DFT results

Task: estimate the DFT-r2SCAN result for a (100)-oriented Pt4Rh3Ru2 surface (#12) (t_film = 10.9 Å).
Answer: surface energy 2.91 J/m²

Task: estimate the DFT-r2SCAN result for a carbon atom occupying a nitrogen lattice site (site 2 of 8) in In2Zn3Ge3N8 (#6) (site fraction 1/16).
Answer: calculated widest gap near the Fermi level 0.688 eV and calculated gap between filled and empty levels 0.000 eV